First-principles data

ferroelectric LiNbO3 was studied in GW (G0W0 from PBE), where its calculated E_gap equals 5.02 eV. When it is measured, the band gap is 4.2 eV (trigonal, single crystal).
Within PBEsol, rhodochrosite (MnCO3) (space group R-3c) (+1% uniaxial strain along [11-20]) is found to have a calculated E_gap of 2.12 eV.
PbMgSSe (space group P-6m2) (on the lattice of PbCdSSe) was studied in rev-vdW-DF2, where its calculated E_gap equals 0.98 eV.
InAl2As3 (space group P3m1) was studied in PBEsol, where its calculated E_gap equals 0.79 eV.
ordered In0.5Ga0.5AlO3 (space group Cm) ((010) plane strained biaxially by -1.5%) was studied in PBEsol, where its calculated E_gap equals 2.69 eV.
Within SCAN, ordered PbZr0.5Ti0.5O3 (space group R3m) is found to have a calculated E_gap of 2.99 eV.
ZnSiN2 (space group P3m1) ((0001) plane strained biaxially by +2.4%, remaining dimensions unchanged) was studied in B3LYP, where its calculated E_gap equals 2.05 eV.
ordered In0.75Ga0.25Se0.75S0.25 (space group P3m1) ((0001) plane strained biaxially by -4.5%, remaining dimensions unchanged) was studied in r²SCAN+D4, where its calculated E_gap equals 1.49 eV.
Tl2Na3Ag3Se4 (space group Cm) (on the lattice of K2Na3Ag3Se4) was studied in HSE06@PBE, where its calculated E_gap equals 1.71 eV.
Within r²SCAN, CuO (space group P6_3/mmc) is found to have a calculated E_gap of 0.00 eV.
Within r²SCAN, Ga7SbAs8 (space group Pm) is found to have a calculated E_gap of 0.00 eV.
Within GW (G0W0 from LDA), BN (space group Fm-3m) is found to have a calculated E_gap of 1.90 eV. Measurements on BN (h-BN, P63/mmc) find a band gap of 5.9 eV (approximate).
KLaSn2O6 (space group P4/mmm) was studied in HSE06@PBE, where its calculated E_gap equals 3.16 eV.
1T-WTe2 (space group P-3m1) was studied in r²SCAN, where its calculated E_gap equals 0.00 eV. Experimentally, WTe2 (1T') has a band gap of 0.06 eV (monolayer, film, epitaxial, approximate, spin-orbit gap, STS and ARPES).
Within WC, LiBeAs (space group P4/nmm) is found to have a calculated E_gap of 1.07 eV.
ordered In0.25Ga0.75P (space group P3m1) was studied in HSE06, where its calculated E_gap equals 1.63 eV.